AgCu5 (Cmmm), (010) surface, 10.9 Å film by PET-OMAD-S (machine-learned potential) → surface energy 1.96 J/m2
CaAuInGa (C2/m), (100) surface, 10.4 Å film by HISS (remark: doubtful) → density of states within about 0.2 eV of the Fermi level 0.310 states/eV per atom
K₂LaO₆I (Fm3̄m, #225), N_O, 4.17% N by r²SCAN0 (remark: doubtful: the cells may be in different spin or electronic states, so their differences needn't come from the stated change) → calculated widest gap near the Fermi level 3.624 eV, calculated gap between filled and empty levels 3.624 eV
Sc₂In₃Ga₃N₈ (Cm, #8), V_N× (site 1 of 8), 32-atom cell by DFT (PBEsol) → calculated widest gap near the Fermi level 1.388 eV, calculated gap between filled and empty levels 0.000 eV